HSE06 with spin-orbit coupling gives Bi2MgTe4 (C2/m) a calculated E_g of 0.4 eV. DD-r2SCANH with spin-orbit coupling gives Y2O2(CN2) (P-3m1) a calculated E_g of 6.2 eV. r²SCAN gives Sr3CaTa2O9 (P21/c) a calculated E_g of 4.3 eV. HSE gives Sr27O26Te (Fm-3m) a calculated E_g of 3.9 eV. GW (G0W0@r2SCAN) gives MgBe2N2 (P63/mmc) a calculated E_g of 4.4 eV. HSE predicts that YCu3S3 (R-3) has a calculated E_g of 2.2 eV. As measured, YCu3S3 (trigonal, P-3) has a band gap of 1.78 eV (conductivity). r²SCAN gives GaZrF7 (P21/c) a calculated E_g of 6.5 eV. GGA-PBEsol predicts that hexagonal UPt3 has a calculated E_g of 0.0 eV. Experiment gives it a band gap of 0 eV (a metal, no gap). HSE gives NaSr2(SO4)(SeO4)(OH) (P3121) a calculated E_g of 5.3 eV. HSE gives aluminum iodate (Al(IO3)3) (P63) a calculated E_g of 4.9 eV. r²SCAN predicts that ZnSc5GaAl4O16 (P21/m) has a calculated E_g of 3.3 eV. r²SCAN predicts that RuGa3 (P42/mnm) has a calculated E_g of 0.6 eV. HSE06+D3 gives HgZn2(SeH)Se2Cl (P21/m) a calculated E_g of 2.0 eV. HSE gives LiAlSi2N4 (Pc) a calculated E_g of 6.0 eV. DD-RSH-CAM with spin-orbit coupling gives LiSr2Nb5O10 (Cmc21) a calculated E_g of 2.2 eV. HSE gives Ba2InZrO5F (P4mm) a calculated E_g of 3.8 eV.